Computed values

Within LDA, Ca6 F1 N1 Sn2 (Fm-3m) is found to have an atomic volume of 21.7 Å^3/atom.
Within PBEsol+DMFT, a Mg_Ge center in CuAl2-type FeGe2 (on 1 of 16 sublattice sites) is found to have a highest long-lived on-site d-electron moment in the paramagnetic (PM) phase of 0.887 μ_B and a maximum equal-time d-shell moment of 1.866 μ_B.